PBEsol ΔSCF on r2SCAN+rVV10 geometries predicts that a surface Ru atom (bonded to 6 Al and 4 Ru, and to F of the adsorbate; level with the adsorbate-free surface's top heavy atom) beside reacted ClF3 (split into Cl (on Al and Ru), F (on Al and Ru) and 2 × F (on Al)) on clean RuAl(110) surface (coverage 1.00 per nm²) (remark: its lab check passed, but had no case like this; other products may be lower) has a core-level Ru 3d5/2 binding-energy shift (relative to the substrate's own line) of -0.17 eV.